Simulation summary

Crystal & Space group & Theory & Remark & Result \\
\hline
tetragonal Sc$_{4}$PdGa$_{3}$ & P4/mmm & DFT-r2SCAN & - & formation energy -0.71 eV per atom \\
tetragonal Y$_{3}$Cu$_{2}$Ga & P4/mmm & DFT-r2SCAN & - & wavelength (dip in reflectance) 460 nm; reflectance (dip in reflectance) 42 % \\
HfZr2Fe & C2/m & DFT-r2SCAN & - & states at the Fermi level 0.89 per eV per atom \\
tetragonal Y$_{2}$Ni$_{2}$In & P4/mbm & DFT-r2SCAN & - & electrons per atom (filled shells, In 5p) 2.4; band centre from the Fermi level (filled shells, In 5p) -2.28 eV \\
hexagonal Ti$_{3}$FeAl$_{3}$Ge$_{2}$ & P$\bar{6}$2m & DFT-r2SCAN & - & quadrupole coupling size (Ge) 12.3 MHz; highest NQR line (Ge) 2.06 MHz \\
tetragonal Rb$_{2}$BaPa$_{2}$S$_{7}$ & I4/mmm & r²SCAN+rVV10 & - & energy above hull 10 meV/atom; cohesive energy 5.17 eV/atom; density 4.49 g/cm³; formation energy with spin-orbit coupling -1.920 eV/atom \\
monoclinic Sr$_{2}$AlPaO$_{6}$ & P2$_{1}$/c & r²SCAN shifted to the HSE06 gap & - & onset of direct absorption at 1 per μm 5.43 eV; computed onset above band gap 0.06 eV; onset of direct absorption at 10 per μm 6.15 eV; direct absorption at 589 nm 0.00 per μm; efficiency of an ideal solar cell 0.5 μm thick by direct absorption 0.0 % \\
tetragonal Fe$_{2}$CoPdN & P4/mmm & DFT-r2SCAN & - & electrons per atom (filled shells, N 2p) 4.4; band centre from the Fermi level (filled shells, N 2p) -6.68 eV \\
LaSbO & I4/mmm & DFT-r2SCAN & - & states at Fermi level with spin-orbit coupling 0.20 per eV per atom \\
monoclinic Ti$_{6}$C$_{3}$O$_{2}$N & C2/m & DFT-r2SCAN & metallic, and in good metals electrons carry most of the heat & bulk over shear modulus 1.47; longitudinal sound speed 9.67 km/s; transverse sound speed 5.77 km/s; mean sound speed 6.38 km/s; Debye temperature 884 K; minimum lattice thermal conductivity 2.6 W/(m K) \\
BaCa2Rh & Cmcm & DFT-r2SCAN & metallic, and in good metals electrons carry most of the heat & bulk over shear modulus 1.76; longitudinal sound speed 3.11 km/s; transverse sound speed 1.77 km/s; mean sound speed 1.97 km/s; Debye temperature 180 K; minimum lattice thermal conductivity 0.35 W/(m K) \\
orthorhombic RbCuPaTe$_{3}$ & Cmcm & r²SCAN+rVV10 & - & sizes of spin moments (with spin-orbit coupling, Pa) 0.97 μB \\